Calculated properties

Q: What does r2SCAN+rVV10 give for chalcopyrite ZnSiP<sub>2</sub> in I-42d, no. 122?
A: The density is 3.44 g/cm³, the energy above competing phases is -161 meV/atom and the cohesive energy is 3.79 eV/atom.
When it is measured, the density is 3.39 g/cm³ (X-ray).

Task: estimate the r2SCAN result for Ba<sub>3</sub>SnGe<sub>3</sub>Se in Pnma, no. 62.
Answer: density 5.13 g/cm³, energy above competing phases 29 meV/atom and cohesive energy 4.00 eV/atom

Q: What does r2SCAN give for Hf<sub>3</sub>AsN<sub>3</sub> in C2/m, no. 12?
A: The density is 9.84 g/cm³, the energy above competing phases is -32 meV/atom and the cohesive energy is 6.89 eV/atom.

Q: What does r2SCAN+rVV10 give for TlSc<sub>13</sub>Te<sub>20</sub> (thallium scandium telluride) in C2/m, no. 12?
A: The density is 5.19 g/cm³, the energy above competing phases is 43 meV/atom and the cohesive energy is 4.51 eV/atom.